First-principles data

## Ru(MeCp)2 adsorbed on Ru(0001) precovered with 1.3 (MeCp) per nm², lateral cell area: 1.59 nm²
RPBE//rev-vdW-DF2 results
remark: the same calculation in rev-vdW-DF2 missed its lab check on clean surfaces
surface binding energy of the adsorbate, Eb (negative if bound): 0.95 eV
ΔE_ads relative to the clean surface (positive = weaker adsorption): 0.46 eV